Calculated properties

Q: What does r2SCAN+rVV10 give for W3MoSe8 (P-6m2) (+1.2% biaxial strain in the (0001) plane)?
A: The total energy per atom referenced to zero strain is 4.305 meV/atom and the average in-plane normal stress (+ tensile, − compressive) is 2.730 GPa.

Q: What does BEEF-vdW give for ZrSe2 (R-3m) (+0.75% biaxial strain in the (0001) plane)?
A: The total energy per atom referenced to zero strain is 1.059 meV/atom and the average in-plane normal stress (+ tensile, − compressive) is 0.814 GPa.

Q: What does DFT (PBEsol) give for NaAg₃HfS₄ (P4̄3m, #215) (+2.25% shear, axes [001] and [110])?
A: The total energy per atom referenced to zero strain is 0.380 meV/atom and the τ is 0.224 GPa.

Q: What does DFT-LDA give for CsRbGeCl₄ (I4mm, #107) (uniaxial [110] strain of -1%)?
A: The total energy per atom referenced to zero strain is 0.258 meV/atom and the uniaxial tensile stress (negative in compression) is -0.281 GPa.

Q: What does r2SCAN meta-GGA give for CdZn₃S₃Te (P3m1, #156) (uniaxial [11̄00] strain of -0.75%)?
A: The total energy per atom referenced to zero strain is 0.288 meV/atom and the uniaxial tensile stress (negative in compression) is -0.532 GPa.

Q: What does SevenNet-l3i5 (machine-learned potential) give for TiCo2Ga (Fm-3m) (+4.5% biaxial strain in the (001) plane, other dimensions held)?
A: The total energy per atom referenced to zero strain is 49.63 meV/atom and the average in-plane normal stress (+ tensile, − compressive) is 12.71 GPa.

Task: estimate the DFT (PBEsol) result for In3GaAs3Sb (Pm) (+1.5% uniaxial strain along [001], other dimensions held).
Answer: total energy per atom referenced to zero strain 1.891 meV/atom and uniaxial tensile stress (negative in compression) 1.412 GPa

Q: What does MACE-MPA-0 (machine-learned potential) give for Cs₂KCuF₆ (Fm3̄m, #225) ((111) biaxial strain, ε = -1.6%)?
A: The total energy per atom referenced to zero strain is 1.700 meV/atom and the average in-plane normal stress (+ tensile, − compressive) is -0.924 GPa.

Task: estimate the GFN1-xTB (tight binding) result for In₃AlP₄ (R3m, #160) (+2.25% shear, axes [112̄0] and [0001]).
Answer: total energy per atom referenced to zero strain 0.951 meV/atom and τ 0.540 GPa

Q: What does PET-OMAD-S (machine-learned potential) give for LiIrSe₂ (R3̄m, #166) ((112̄0) biaxial strain, ε = -1.5%)?
A: The total energy per atom referenced to zero strain is 2.787 meV/atom and the average in-plane normal stress (+ tensile, − compressive) is -1.644 GPa.

Task: estimate the DFT-LDA result for Ga₂Te₅ (I4/m, #87) (+3.6% shear, axes [001] and [110]).
Answer: total energy per atom referenced to zero strain 2.274 meV/atom and τ 0.680 GPa

Q: What does HISS give for CaAg3Ga2 (Cmmm) (+2% biaxial strain in the (001) plane, other dimensions held) (remark: doubtful)?
A: The total energy per atom referenced to zero strain is 7.195 meV/atom.

Q: What does PET-OMat-S (machine-learned potential) give for Pt₂B (P6₃/mmc, #194) (+1.12% shear, axes [0001] and [112̄0])?
A: The total energy per atom referenced to zero strain is 0.078 meV/atom and the τ is 0.183 GPa.

Task: estimate the AM05 result for Ba₂V₂Se₂OF₂ (I4/mmm, #139) (uniaxial [100] strain of +1.5%) (remark: not the ground state; doubtful).
Answer: total energy per atom referenced to zero strain 1.560 meV/atom and uniaxial tensile stress (negative in compression) 1.623 GPa

Task: estimate the MACE-MPA-0 (machine-learned potential) result for NaBiHf₂O₆ (R3, #146) (uniaxial [112̄0] strain of +3%).
Answer: total energy per atom referenced to zero strain 6.869 meV/atom and uniaxial tensile stress (negative in compression) 5.279 GPa

Task: estimate the DFT (PBEsol) result for InB₄NAs₄ (R3m, #160) ((101̄0) in-plane biaxial strain of +2.4%, no out-of-plane cell relaxation).
Answer: total energy per atom referenced to zero strain 16.36 meV/atom and average in-plane normal stress (+ tensile, − compressive) 7.323 GPa